5-layer MoSe2 with AbA BcB CaC AbA CaC stacking, sites lettered from the bottom, anions in capitals / HSE06 on r2SCAN+rVV10 geometries (remark: not checked against measurements) / conduction band minimum at 0.56 of the way along Γ–K relative to the top vacuum level -3.929 eV / layer 1 contribution to the CBM (layers counted from the bottom) 22 % / layer 2 contribution to the CBM (layers counted from the bottom) 38 % / layer 3 contribution to the CBM (layers counted from the bottom) 26 % / layer 4 contribution to the CBM (layers counted from the bottom) 10 % / layer 5 contribution to the CBM (layers counted from the bottom) 3 %
5-layer stack of InSe in AbbA CaaC AbbA BccB CaaC stacking, sites lettered from the bottom, anions in capitals / rev-vdW-DF2 with spin-orbit coupling (remark: not checked against measurements) / CBM at Γ vs. vacuum (top surface) -5.061 eV / layer 1 contribution to the CBM (layers counted from the bottom) 17 % / layer 2 contribution to the CBM (layers counted from the bottom) 19 % / layer 3 contribution to the CBM (layers counted from the bottom) 22 % / layer 4 contribution to the CBM (layers counted from the bottom) 22 % / layer 5 contribution to the CBM (layers counted from the bottom) 20 %